Compound  Symmetry  System  Functional  Remark  Effective mass of electrons [m_0]
calcite-type cadmium carbonate  -  -0.75% biaxial strain in the (10-10) plane  r²SCAN  -  0.57
Sc2InGaO6  R3  -  MS2  -  0.41
LuScSi2O7  C2  -  r²SCAN  -  2.17
hafnium germanate  Cmmm  -  PBE+U  -  0.33
HAlO2  Pa-3  +2.4% uniaxial strain along [001]  PBE  -  0.37
PbSi5Ge6  C2  -  PBE  doubtful  0.12
Mg2Zn3O5  Imm2  -  PBEsol  -  0.24
TiSnSi2O8  Pmmm  -  PBE  -  0.67